DFT results

Al5Ga3P6Sb2 (Cm) by PET-OMAD-S (machine-learned potential) -> θ_D from elastic constants 372.9 K
LiAgPb2S3 (Cm), in the unit cell of NaLiPb2S3 by DFT (PBEsol) -> θ_D from elastic constants 175.0 K, harmonic average of the effective mass of holes over crystal directions 1.003 mₑ
MnRhCoGe (F-43m) by DFT (PBEsol) -> θ_D from elastic constants 415.7 K
InAl4P4Sb (Imm2) by SevenNet-l3i5 (machine-learned potential) -> θ_D from elastic constants 363.7 K